When Ag2 Bi1 Lu1 S4 (R-3m) is calculated with hybrid DFT (HSE06), the calculated band gap is 1.54 eV.